According to r2SCAN, Ta substituting for Al at the Σ5 (310)[001] symmetric tilt grain boundary in CsCl-type RuAl (one solute atom per 0.84 nm²) (remark: not checked against measurements) has a segregation energy at the most stable site, relative to a substitutional site in bulk RuAl (negative = favorable segregation) of 0.32 eV.